HgAgLa (#187) by DFT-r2SCAN => absorption of a small sphere in water (400 to 700 nm) 27 μm²/μm³, absorption of a small sphere in water (700 to 1350 nm) 4.6 μm²/μm³
CuYP (#187) by DFT-r2SCAN => absorption of a small sphere in water (400 to 700 nm) 13 μm²/μm³, absorption of a small sphere in water (700 to 1350 nm) 4.1 μm²/μm³
Cu2TiHfGe4 (#99) by DFT-r2SCAN => absorption of a small sphere in water (400 to 700 nm) 12 μm²/μm³, absorption of a small sphere in water (700 to 1350 nm) 4.2 μm²/μm³
Zn4CuFe4 (#139) by DFT-r2SCAN => absorption of a small sphere in water (400 to 700 nm) 20 μm²/μm³, absorption of a small sphere in water (700 to 1350 nm) 5.4 μm²/μm³
Zr3CSb (#63) by DFT-r2SCAN => absorption of a small sphere in water (400 to 700 nm) 16 μm²/μm³, absorption of a small sphere in water (700 to 1350 nm) 5.4 μm²/μm³
Ga2Ag2MgCa (#164) by DFT-r2SCAN => absorption of a small sphere in water (400 to 700 nm) 20 μm²/μm³, absorption of a small sphere in water (700 to 1350 nm) 3.4 μm²/μm³
Zr6OS (#148) by DFT-r2SCAN => absorption of a small sphere in water (400 to 700 nm) 13 μm²/μm³, absorption of a small sphere in water (700 to 1350 nm) 4.6 μm²/μm³
Hf6AuIn (Pm-3) by DFT-r2SCAN => absorption of a small sphere in water (400 to 700 nm) 17 μm²/μm³, absorption of a small sphere in water (700 to 1350 nm) 3.4 μm²/μm³
BiSb4S8 (#216) by r²SCAN+rVV10 => absorption of a small sphere in water (400 to 700 nm) 7.1 μm²/μm³, absorption of a small sphere in water (700 to 1350 nm) 0.54 μm²/μm³
La2Cu4Zn3Ga (P-4m2) by DFT-r2SCAN => absorption of a small sphere in water (400 to 700 nm) 26 μm²/μm³, absorption of a small sphere in water (700 to 1350 nm) 3.7 μm²/μm³
Al6TiSc (#187) by DFT-r2SCAN => absorption of a small sphere in water (400 to 700 nm) 10 μm²/μm³, absorption of a small sphere in water (700 to 1350 nm) 4.7 μm²/μm³
Ga4Zn3CuCa2 (#115) by DFT-r2SCAN => absorption of a small sphere in water (400 to 700 nm) 19 μm²/μm³, absorption of a small sphere in water (700 to 1350 nm) 5.0 μm²/μm³